According to harmonic transition-state theory on RPBE//rev-vdW-DF2, HCOOH* → COOH* + H* on Ru(0001) has a decadic logarithm of the forward rate coefficient in s⁻¹ at 200 °C of 7.4, a decadic logarithm of the forward rate coefficient in s⁻¹ at 300 °C of 8.2, a decadic logarithm of the forward rate coefficient in s⁻¹ at 400 °C of 8.8, a log₁₀(k_−1/s⁻¹), reverse step, per site with θ = 1 for each reacting adsorbate, T = 300 °C of 3.1 and a log10 of the reactive uptake coefficient per gas-surface collision at T = 300 °C of -6.9. According to harmonic transition-state theory on rev-vdW-DF2, the reaction Mo(PF)F* → Mo(PF)* + F* on Mo(110) (remark: this method missed its lab check on barriers) has a decadic logarithm of the forward rate coefficient in s⁻¹ at 200 °C of 6.6, a decadic logarithm of the forward rate coefficient in s⁻¹ at 300 °C of 7.7, a decadic logarithm of the forward rate coefficient in s⁻¹ at 400 °C of 8.5 and a log₁₀(k_−1/s⁻¹), reverse step, per site with θ = 1 for each reacting adsorbate, T = 300 °C of 10.2. At the harmonic transition-state theory on r2SCAN+rVV10//rev-vdW-DF2 level, the reaction Rh(C2H4)(acac)* → Rh(acac)* + C2H4* on Rh(211) (acac: acetylacetonate) (remark: the same calculation in rev-vdW-DF2 missed its lab check on barriers; the slab's lower magnetic state isn't used) shows a decadic logarithm of the forward rate coefficient in s⁻¹ at 200 °C of 8.9, a decadic logarithm of the forward rate coefficient in s⁻¹ at 300 °C of 9.5, a decadic logarithm of the forward rate coefficient in s⁻¹ at 400 °C of 9.9 and a log₁₀(k_−1/s⁻¹), reverse step, per site with θ = 1 for each reacting adsorbate, T = 300 °C of 5.6. At the harmonic transition-state theory on optB88-vdW//rev-vdW-DF2 level, NH2NH(ads) → NHNH(ads) + H(ads) on Ir(111) at a F precoverage of 13.6 nm⁻² (slab cell with a surface area of 1.03 nm²) (remark: the same calculation in rev-vdW-DF2 missed its lab check on clean surfaces' barriers; the barrier may be too high, as the path starts above the reactants' lowest state) shows a decadic logarithm of the forward rate coefficient in s⁻¹ at 200 °C of 1.2, a decadic logarithm of the forward rate coefficient in s⁻¹ at 300 °C of 3.4, a decadic logarithm of the forward rate coefficient in s⁻¹ at 400 °C of 4.9 and a log₁₀(k_−1/s⁻¹), reverse step, per site with θ = 1 for each reacting adsorbate, T = 300 °C of 5.8. According to harmonic transition-state theory on RPBE//rev-vdW-DF2, the reaction AlCl* → Al* + Cl* on Al/Ir-terminated IrAl(110) has a decadic logarithm of the forward rate coefficient in s⁻¹ at 200 °C of -3.3, a decadic logarithm of the forward rate coefficient in s⁻¹ at 300 °C of -0.6, a decadic logarithm of the forward rate coefficient in s⁻¹ at 400 °C of 1.3, a log₁₀(k_−1/s⁻¹), reverse step, per site with θ = 1 for each reacting adsorbate, T = 300 °C of 11.8 and a log10 of the reactive uptake coefficient per gas-surface collision at T = 300 °C of 0.0.